Crystal & Space group & Functional & States at the Fermi level per eV per atom of its element (Zr 4d) & States at the Fermi level per eV per atom of its element (Rh 4d) & States at the Fermi level per eV per atom of its element (Zn 3d) \\
\hline
ZnRh$_4$Zr$_5$ & P4/mmm & DFT-r2SCAN & 0.86 & 0.59 & 0.012 \\